Computed values

formula & case & functional & remark & result \\
\hline
Al1 N1 & Va$_{Al}$, total magnetization (μB): 2 for q = -1, 1 for q = -2 & DD-r2SCAN & - & configuration coordinate displacement ΔQ for the -1/-2 transition 1.24 amu^½ Å; max. atomic displacement, -1/-2 0.12 Å \\
amorphous InZnO_x (In/Zn = 2/1) & O atom (bonded to 3 In and 1 Zn at 1.98 to 2.22 Å), non-defective cell, melt-quench realization 2 & r2SCAN & such values missed their lab check; a learned potential made the glass & ¹⁷O quadrupolar coupling constant C_Q -1.75 MHz; quadrupolar asymmetry parameter η$_Q$ 0.20 \\
Al substituting for Ni at the coincidence interface of NiAl(110) with bcc Ta(110) & most stable site, one antisite atom per 0.70 nm², matched at 2:3 surface cells, rotated by 0°, Ta strained by 0.1% and 0.1% & r2SCAN & an idealized interface, with no sites tried inside the Ta & nearest-neighbour Al-Al distance of the antisite atom 2.59 Å; shortest Al-Ta bond length at the antisite atom 2.70 Å; shortest Al-Ni bond length at the antisite atom 2.84 Å; Bader partial charge of the Al antisite defect atom 0.02 e; V$_{Voronoi}$ of the Al antisite atom 14.4 Å^3 \\
aqueous equilibrium [VO(OH)3] + H3PO4 + H2O ⇌ [VO2(H2PO4)(H2O)3] & ligand, in any protonation state: phosphate & ωB97M-V/SMD//B3LYP-D4 with 12 explicit outer waters plus a DLPNO-CCSD(T) correction found without them & not checked against measurements, and ωB97M-V/SMD's mean absolute error on binding constants is 1.8 log units; a large T1 diagnostic & base-10 logarithm of the equilibrium constant at 25 °C 8.3 \\
O vacancy in the vicinity of the a-InGaZnO$_4$/a-SiO$_2$ interface (model no. 2) & 5.4 Å into the amorphous SiO2 from interface 1, total charge 0, reaction: Si-Si + a free H atom → Si• + H-Si, or a bridge of H & RPBE & one path at one site in one model; the start was held apart, and is no minimum; a doubtful saddle; no saddle lies above both ends; not checked against measurements & barrier for the forward reaction 0.00 eV \\
organosilicate glass (SiCOH) with CH3/Si = 1/3 (Si$_{30}$C$_{10}$O$_{55}$H$_{30}$ model) & reaction Si-O + H2 → Si-H + H-O of one molecule with one Si-O bond, at the bond with the lowest-energy activated complex found & r2SCAN+rVV10 & barely checked against measurements; the glass is a bond-switching model; probably about 0.2 eV too low, to judge by coupled cluster on molecules & energy barrier relative to the most stable pre-reaction complex at the bond 2.20 eV \\
gas-phase ligand exchange Rh(Me-amd)(CO)2 + AlH3 → RhH(CO)2 + AlH2(Me-amd) & Me-amd: N,N'-dimethylacetamidinate & PW6B95-D3(BJ)//ωB97X-D3(BJ) & not checked against measurements & enthalpy of reaction at 298 K -72.8 kJ mol⁻¹ \\
clean NiAl(110) & C atom (bonded to 3 H and N; C-N 1.48 Å; one of 5 alike) of intact adsorbed Al(NMe2)3, 1.08 nm⁻² coverage & r2SCAN+rVV10 & - & distance from C to its nearest bonded H neighbour 1.09 Å; max. C-H bond distance 1.10 Å; vertical offset Δz from the highest non-H atom of the pre-adsorption surface 3.0 Å \\
second transition state for cleavage of the Si-N bond in the silicon nitride cluster model Si(NH$_2$)(OH)$_2$-N(SiH$_3$)$_2$ by aqueous HF$_2$⁻ & 3 further explicit waters, etchant at 1 mol/L, associative path; at this point: Si-F forms & B3LYP-D4/C-PCM & - & interatomic distance r(Si-N) for the bond to the departing group 1.776 Å; modulus of the imaginary frequency ω$_i$ 107 cm^-1; length of the forming Si–F bond 2.515 Å; angle between the forming bond and the leaving-group bond 169 ° \\
fluorinated monoclinic HfO2(001), with 7.6 bridging F per nm² & recoil ejection of F from the surface, kick 25° from the outward normal at a random open azimuth to the F atom, which has 2 F-Hf bonds to the surface and is outermost, 1.06 nm² cell at 0 K & r2SCAN molecular dynamics & not checked against measurements; the fragment may still share charge with the slab where its flight was stopped; from the kinematics of one elastic head-on hit from behind, so not a sputtering threshold & minimum He ion energy needed to transfer the threshold recoil energy 16.6 eV; minimum Ne ion energy needed to transfer the threshold recoil energy 9.58 eV; minimum Ar ion energy needed to transfer the threshold recoil energy 11.0 eV; minimum Kr ion energy needed to transfer the threshold recoil energy 15.9 eV; minimum Xe ion energy needed to transfer the threshold recoil energy 21.7 eV; knock-on threshold (incident electron energy) 77.0 keV \\
SiH$_3$SiH$_2$SiH$_2$* → SiH$_3$SiH$_2$* + SiH$_2$* step on the Si-terminated ZrSi$_2$(021) slab (bulk axes ordered c < a < b) & - & harmonic transition-state theory on optB88-vdW//rev-vdW-DF2 & the same calculation in rev-vdW-DF2 missed its lab check on barriers & log10 of the forward rate constant in s⁻¹ at 200 °C 5.6; log10 of the forward rate constant in s⁻¹ at 300 °C 6.9; log10 of the forward rate constant in s⁻¹ at 400 °C 7.8; log10 of the reverse rate constant in s⁻¹ at 300 °C, per site at unit coverages 3.4 \\
fluorite-type AuGa$_2$ & grain-boundary-free, perfectly rough surfaces (p = 0), orientationally averaged & RPBE + a Boltzmann size-effect model & not checked against measurements; its bulk resistivity comes from a calculation that missed its lab check & ρ(295 K) of a square wire, w = h = 5 nm 32.6 μΩ-cm; ρ(295 K) of a square wire, w = h = 10 nm 22.0 μΩ-cm; ρ(295 K) of a square wire, w = h = 20 nm 16.6 μΩ-cm; ρ(295 K) of a square wire, w = h = 50 nm 13.6 μΩ-cm \\
reaction RhCp(CO)2(g) + 2 Al(C2H5)3(g) → RhAl(s) + AlCp(g) + 6 C2H4(g) + 2 CO(g) + 3 H2(g) & - & optB88-vdW//rev-vdW-DF2 & this method missed its lab check, putting depositions too far uphill & ΔE$_{elec}$ of reaction 5.23 eV; thermodynamic driving force as ΔG of reaction at 200 °C, each gas at 1 bar -1.31 eV; thermodynamic driving force as ΔG of reaction at 300 °C, each gas at 1 bar -2.47 eV; thermodynamic driving force as ΔG of reaction at 400 °C, each gas at 1 bar -3.61 eV \\
gas-phase reaction IrHCl2 → IrCl + HCl & - & transition-state theory on r2SCAN-D4//PBE0-D3(BJ) & not checked against measurements; the saddle lies below the separated products; spin-orbit coupling is treated only roughly & decadic logarithm of k∞ in s⁻¹ at a temperature of 200 °C -13.5; decadic logarithm of k∞ in s⁻¹ at a temperature of 300 °C -8.3; decadic logarithm of k∞ in s⁻¹ at a temperature of 400 °C -4.7 \\
Al$_{0.25}$Ga$_{0.75}$N/Si$_3$N$_4$ heterostructure formed on the polar surfaces of Al$_{0.25}$Ga$_{0.75}$N & N vacancy (charge +2; spin moment 1 μB; 1.8 Å into the amorphous Si3N4 from the interface at the N face (000-1) of Al0.25Ga0.75N; nearest its centre are Si at 1.8 Å, N at 2.7 Å and N at 2.8 Å) in a stack & PBEsol on HSE06 geometries & atoms' shifts narrowly missed their lab check; one small model of the interface & defect-induced initial-state Si 2p core-level shift for one atom 1.8 Å from the defect center 0.33 eV; defect-induced initial-state N 1s core-level shift for one atom 2.7 Å from the defect center 1.13 eV; change in N 1s binding energy on introducing the defect (initial-state model, single atom, lower in value of 2 kinds of site 2.8 Å from the defect centre) 0.64 eV; defect-induced N 1s XPS binding energy shift in the initial-state approximation for the one atom of the higher-valued of 2 types located 2.8 Å from the center of the defect 0.70 eV; defect-induced initial-state Si 2p core-level shift for one atom 2.8 Å from the defect center 1.48 eV; defect-induced initial-state N 1s core-level shift for one atom 3.0 Å from the defect center 0.91 eV \\
Si at the coincidence-type interphase boundary between (111)-oriented Cu and (0001)-oriented, Ta-terminated trigonal Ta$_2$N & Γ = 1/0.72 atoms/nm², 13:9 interface supercell, twisted by 13.9°, Ta$_2$N lattice strained -1.2% and -1.2% & r2SCAN & this method missed its lab check; an idealized interface, with no sites tried inside the Ta2N; the conductor would break within itself first & effect of solute on work of separation, per solute atom, Rice-Wang (positive = cohesion-enhancing, negative = embrittling), Cu-side fracture surface carrying the solute 0.03 eV; areal change in interface separation energy caused by the solute, solute left on the Cu surface 0.01 J/m^2 \\